{"formula": "Mg₃Pb₄S₇", "sg": "R3̄m", "case": "under 1.5 GPa", "xc": "DFT (r2SCAN)", "cell volume per atom [Å3/atom]": 22.1}